Simulation summary

Calculations on yttrium nickel aluminum germanide (Y$_{3}$NiAl$_{3}$Ge$_{2}$) (P-62m) with DFT (r2SCAN) yield a L* value of 75, an a* value of -1, a b* coordinate in CIELAB colour space of -2 and a chroma (C*$_{ab}$) of 2.
With DFT (r2SCAN), we obtain for D022 NbPd$_{3}$ an average Bader volume per Nb atom of 12.9 Å^3 and an average Bader volume per Pd atom of 16.1 Å^3.
Calculations on intermetallic PaNiRh$_{2}$ (P4/mmm) with DFT (r2SCAN) yield a reflectance dip wavelength of 740 nm and a R$_{min}$ at the reflectivity dip of 46 %.
With DFT (r2SCAN), we obtain for intermetallic Sr$_{3}$Pd$_{4}$In$_{4}$ (Immm) a formation energy per atom of -0.70 eV/atom.